[r2SCAN meta-GGA] Sr5CuIr4O18 [P1]: ΔEf = -1.6 eV atom⁻¹
[r2SCAN meta-GGA] ThP2O7 [Cmcm]: ΔEf = -3.0 eV atom⁻¹
[r2SCAN meta-GGA] ordered TiRu2Sn0.5Ge0.5 [P4/mmm]: calculated band-gap energy = 0.1 eV
[r2SCAN meta-GGA] Ba9Pd6O2 [R3]: ρ = 6.14 g/cm^3, signed distance to the hull of all other phases (positive above) = 45 meV per atom, atomisation energy per atom = 3.89 eV atom⁻¹, total density of states (TDOS) at EF = 0.32 per eV per atom